crystal  system  theory  remark  nearest Ti neighbor distance of the B solute [Å]  nearest Mo neighbor distance of the B solute [Å]  Bader charge on the B solute atom [e]  V_Voronoi of the B solute [Å³]
boron at the coincidence-lattice interface between the (001) faces of Mo and TiN  energetically preferred site, 0.79 nm² of interface per solute atom, 8:9 surface cells matched at 45°, mismatch strain of -0.7% and -0.7% taken up by TiN  r²SCAN  an idealized interface, with no sites tried inside the TiN  2.49  2.49  -1.15  13.1